First-principles data

monoclinic ordered MoSe0.5Te1.5 (Pm, No. 6), sheet, number of layers: 1 by PET-OMat-S (machine-learned potential) (remark: doubtful: it includes the strain energy of another functional's geometry) -> enthalpy of formation -0.36 eV per atom